formula	space group	system	theory	remark	result	experiment
monoclinic ordered Sn₀.₅Ge₀.₅S	P2₁/c, no. 14	temperature: 600, carriers: electrons, doping: 19	r2SCAN	-	AMSET electron mobility along the second-best axis at 600 K 36 cm² V⁻¹ s⁻¹; relative contribution of polar optical phonons to electron scattering in the pure crystal at 600 K 92 %; intrinsic electron–polar-phonon scattering rate at 600 K 110.7 per ps; AMSET carrier mobility at an n-type doping level of 10¹⁹ cm⁻³ and T = 600 K 35 cm² V⁻¹ s⁻¹; electrical conductivity at an electron concentration of 10¹⁹ cm⁻³ and 600 K (AMSET) 57 S/cm; maximum n-type power factor along the best axis at 600 K (AMSET) 55.4 μW/(cm K²)	-
monoclinic Cd₅Cs₄Cu₂S₈	C2, no. 5	-	HSE06	-	calculated bandgap energy 2.4 eV	-
Mn2OsGa	F-43m	-	OFR2	-	crystal density 12.01 g cm⁻³; electronic density of states at the Fermi level N(E_F) 0.90 per eV per atom	-
hexagonal WSi2	P6222	-	r2SCAN	-	r2SCAN-BTE phonon thermal conductivity at 300 K, maximised over all directions 17.89 W m⁻¹ K⁻¹; r2SCAN isotope effect P = (κ_pure − κ_nat)/κ_nat on the lattice thermal conductivity at 300 K 1.7 %	-
hexagonal N₂Si	P-6m2, no. 187	-	r2SCAN	-	crystal density 3.97 g cm⁻³; energy relative to the most stable decomposition products 1020 meV atom⁻¹; energy of cohesion 4.73 eV atom⁻¹	-
monoclinic CdCu₂SSnTe₃	Cm, no. 8	-	r2SCAN+rVV10	-	crystal density 5.88 g cm⁻³; energy relative to the most stable decomposition products 32 meV atom⁻¹; energy of cohesion 3.25 eV atom⁻¹	-
Li2O	P42/mnm	-	r2SCAN	-	G 31 GPa; elastic modulus 80 GPa	Li2O (Fm-3m): Young's modulus = 140 GPa (ceramic)
KScTi2O6	R-3	-	PBE0	without LO-TO splitting	maximum zone-center phonon frequency (no LO-TO splitting) 709 cm⁻¹	-